compound; symmetry; case; method; remark; result
gas-phase reaction PH2(OiPr) → PH2(OH) + propene; -; -; ωB97M(2)//PBE0-D3(BJ); not checked against measurements; reaction enthalpy at 298 K 76.3 kJ/mol
addition reaction MoOF4 + BH3 → MoH(BH2O)F4 in the gas phase; -; -; ωB97X-D3(BJ); a species has a lower, rearranged form; "B–H distance in the product (broken bond) 3.12 Å; Mayer bond index for the cleaved B-H bond in the product 0.00; product Mo-H bond length (bond formed by the reaction) 1.65 Å; Mo–H Mayer bond order in the product (new bond) 0.92; product B-O bond length (bond formed by the reaction) 1.36 Å; B–O Mayer bond order in the product (new bond) 1.08"
gas-phase reaction GeEt4 + H2O → GeEt3(OH) + C2H6; -; -; PBE0-D3(BJ); not checked against measurements; "reaction enthalpy at 298 K -48.0 kJ/mol; entropy of reaction, ΔS_rxn (T = 298 K, P = 1 bar) 26 J/(mol K)"
bare MgO(100); -; "etch step *OH + *OH → *O + H2O(g) (H2O forming from OH and a neighbouring OH; once the site has reacted with 2 HF), 1.41 nm² cell"; HSE06-D3(BJ)//r²SCAN+rVV10; -; "computed post-step slab gap (thin slab, incl. surface states, free of gaseous products) 4.79 eV; vacuum-aligned highest occupied level of the product slab, free of gaseous products -6.93 eV; vacuum-referenced energy of the slab's lowest unoccupied state after reaction and desorption of any volatile product -2.14 eV"
C-type yttrium oxide; -; Ag_{i}; HSE06; "a lower state may be missing; the carriers may be the host's own; a charge may not be stable; a further charge may be stable; this method missed its lab check"; highest stable charge q 3 e
supported Ag_6 cluster on bare GaAs(110); -; lowest-energy geometry found, no chemical reaction with the support; HSE06+D3(BJ)//r²SCAN+rVV10; "the same calculation in r2SCAN+rVV10 missed its lab check; a larger cell may hold a lower, longer shape; the flat form isn't level"; "cluster binding energy per atom vs. separated adatoms on the surface (positive = bound) 0.60 eV; per-atom atomisation energy of the adsorbed cluster into gas-phase atoms, leaving the clean slab 2.35 eV; splitting energy into 4-atom + 2-atom adsorbed clusters 0.41 eV"
amorphous multicomponent oxide with In, Ga and Zn cations in a mole ratio of 3:2:1; -; "O atom (neighbours In at 2.19 Å (which has 6 O), In at 2.19 Å (5 O), In at 2.23 Å (5 O), In at 2.50 Å (6 O), In at 2.54 Å (5 O); 2.64 Å from the defect) at interstitial H (charge -1; as H on metal; nearest metals In at 1.7 Å, In at 2.0 Å, Ga at 2.6 Å, Ga at 2.7 Å and Ga at 3.5 Å)"; HSE06 on r²SCAN geometries; "such values missed their lab check; a learned potential made the glass; usually not the lowest form at this charge"; "C_Q (e²qQ/h) of ¹⁷O 2.95 MHz; EFG tensor asymmetry 0.18"
amorphous SiO2 with 4.1 OH per nm²; -; "MoO2Cl2 adsorbed on a full inhibitor layer of bis(dimethylamino)dimethylsilane (bound by SiMe2(NMe2)2 + H* → SiC4H12N* + C2H7N; 2.1 per nm²), less one molecule per cell,, 1.45 nm² cell"; r²SCAN+rVV10; "not checked against measurements; a better pose may have been missed; one patch of a glass that a learned potential made; the reference layer relaxed to a lower form; the slab has a lower form"; E_ads of the molecule (negative = bound) -0.70 eV
Al2Ca; Fd-3m; Al on Ca's site; PBEsol + dilute-defect thermodynamics with r²SCAN vibrations; not checked against measurements; "log10 of the equilibrium defect site fraction (per lattice site) at 400 °C, on-stoichiometry -9.1; log10 of the equilibrium defect concentration per lattice site at 400 °C with 0.2 at.% excess Al -2.7; log10 of the equilibrium defect concentration per lattice site at 400 °C with 0.2 at.% excess Ca -16.3"
bare m-HfO2(-111) surface; -; "surface Hf atom (bonded to 6 O, and to O of the adsorbate; 1.3 Å below the adsorbate-free surface's top heavy atom) beside intact adsorbed CO2, adsorption density 0.76 nm⁻²"; r²SCAN+rVV10; -; "smallest bond length d(Hf–O) 2.10 Å; longest Hf–O bond length 2.22 Å; Hf–O(ads) bond length 2.20 Å"
gas-phase reaction BMe3(PMe3) → BMe3 + PMe3; -; -; a collision-limit estimate on r²SCAN-D4//PBE0-D3(BJ); "not checked against measurements; at the collision or kT/h limit"; log10 of an upper bound on the high-pressure rate constant in s⁻¹ at 400 °C 13.1
gas-phase reaction HfCpCl3 + SiH(NH2)3 → HfHCpCl2 + SiCl(NH2)3; -; "second reactant: a molecular model of a hydride on nitride; surface modeled: silicon nitride"; PBE0-D3(BJ)//ωB97X-D3(BJ); "not checked against measurements; the saddle lies below the separated products; another of the model's groups binds in the highest saddle, which may lie too low"; enthalpy barrier at 298 K with respect to the free reactants on the singlet potential energy surface 7.0 kJ/mol
aqueous Ge-Si oxidation by CH3CO3H (SiGe cluster model: Ge(GeH3)(SiH3)(OH)-SiH3); -; microsolvated by 3 additional H2O, c(etchant) = 1 mol/L, oxidation in multiple steps; ωB97M-V/SMD//B3LYP-D4; "this method missed its lab check; ωB97M-V's barriers for Ge and SiGe are far above those from measured etch rates"; "gas-phase electronic contribution to ΔG‡ at 25 °C 36.9 kJ/mol; implicit solvation contribution to the free energy barrier at 25 °C -22.6 kJ/mol; zero-point correction to the Gibbs free energy barrier at 25 °C 7.4 kJ/mol; thermal enthalpy correction to ΔG‡ (excluding ZPE) at 25 °C -4.5 kJ/mol; −TΔS contribution to ΔG‡ at 25 °C 65.9 kJ/mol"
Ta2Si; I4/mcm; C on Si's site; r2SCAN; not checked against measurements; "ΔE_f relative to the most stable C site (Ta-rich limit set by E_f = 0 for a native defect) 0.00 eV; ΔE_f relative to the most stable C site (Si-rich limit set by E_f = 0 for a native defect) 1.43 eV; defect formation energy relative to the lowest-energy C site, with chemical potentials halfway between their extremes 0.00 eV"
AlBr2 adsorbed on Al-terminated γ-TiAl(110); -; -; rev-vdW-DF2; this method missed its lab check; formation energy w.r.t. Al(s) + HBr(g) + H2(g) -3.64 eV
gas-phase electron-impact dissociative ionization e + ZrBr3 → ZrBr2⁺ + Br + 2e; -; -; PBE0-D3(BJ)//ωB97X-D3(BJ); not checked against measurements; 0 K thermochemical threshold energy 11.66 eV
beta-silicon nitride; -; H_{i}-H_{i} complex, minimum-energy configuration at every charge state; DD-r²SCAN; "the pair may not be bound; not checked against measurements"; "(0/2+) thermodynamic transition level above the valence band edge 1.82 eV; linear pressure coefficient of ε(+2/0) − E_VBM -11 meV/GPa; pressure coefficient of E_C − ε(+2/0) 25 meV/GPa"
bimolecular gas-phase exchange PtCl2(CO)2 + SiH2I2 → PtClI(CO)2 + SiH2ClI; -; -; PBE0-D3(BJ)//ωB97X-D3(BJ); not checked against measurements; enthalpy barrier at 298 K with respect to the free reactants on the singlet potential energy surface 62.8 kJ/mol
the gas-phase reaction InH2(hmds) → InH2 + hmds; -; hmds: bis(trimethylsilyl)amido; CCSD(T)//PBE0-D3(BJ); not checked against measurements; bond dissociation enthalpy (BDE) at 298 K 354.7 kJ/mol
Hf(OMe)4 adsorbed on amorphous Si2N2O with 1.7 NH2, 3.4 OH and 3.4 NH per nm²; -; adsorbed without dissociation, 0.85/nm²; HSE06-D3//r²SCAN+rVV10; "not checked against measurements; one small patch, and a learned potential made the glass; counts from the monomer, though the vapour can be largely dimers; the surface is metastable, as it has a lower form"; E_ads (negative for stable adsorption) -1.56 eV
amorphous organosilicate dielectric (SiCOH) averaging 0.67 methyl groups per silicon atom (simulated as Si27C18O45H54); -; one NH3 molecule, most stable location in one simulation box, center-to-nearest-atom distance in undisturbed glass: 2.29 Å, shortest contact: N···Si 2.03 Å; r²SCAN+rVV10; "not checked against measurements; the glass is a bond-switching model"; "solution energy E_sol (gas-phase reference, negative = bound) -0.51 eV; ZPE correction to E_sol 0.16 eV"
gas-phase reaction BH2(tBu) → BH2 + tBu; -; -; ωB97M-V//PBE0-D3(BJ); not checked against measurements; "bond dissociation enthalpy (BDE) at 298 K 406.2 kJ/mol; free energy change ΔG for the reaction at 298 K, 1 bar 355 kJ/mol; free energy change ΔG for the reaction at 500 K, 1 bar 320 kJ/mol; free energy change ΔG for the reaction at 700 K, 1 bar 286 kJ/mol"
amorphous multicomponent oxide with In, Ga and Zn cations in a mole ratio of 1:3:2; -; "In atom (bonded to 5 O and 1 H; to 5 O without the defect; 2.23 Å from the defect) at an O vacancy holding two H (charge +2; as one H on metal and a hydroxyl; the missing O was bonded to 2 In and 1 Ga; nearest metals Ga at 1.9 Å, In at 2.1 Å, In at 2.2 Å, Ga at 3.2 Å and Ga at 3.2 Å)"; LAK on r²SCAN geometries; "such values missed their lab check, which had only other elements; a learned potential made the glass"; ¹¹⁵In NMR quadrupolar coupling parameter C_Q 378 MHz
CuAu-I ordered InGaAs2; P-4m2; In on As's site, In and Ga in alternate (001) planes (the real alloy is mostly random), charge 0, atom: In with 2 Ga at 2.53 Å and 2 In at 2.86 Å, part of the defect; HSE06 ΔSCF on r²SCAN geometries; "such values missed their lab check, which had only other elements; one k-point can split like atoms by about 0.3 eV"; In 3d core-level shift (CLS) referenced to the ideal bulk crystal -0.48 eV